Simulation summary

Formula, System, Method, Remark, Quadrupole coupling C_Q of ⁶⁷Zn [MHz], Field-gradient asymmetry η
amorphous InGaZnO4, "Zn atom (bonded to 4 O and 1 H; to 4 O without the defect; 1.74 Å from the defect) at interstitial H (charge -1; as H on metal; nearest metals Zn at 1.6 Å, Zn at 1.7 Å, Zn at 3.0 Å, Ga at 3.1 Å and Zn at 3.2 Å)", DFT-r2SCAN, such values missed their lab check; a learned potential made the glass; usually not the lowest form at this charge, 32.6, 0.89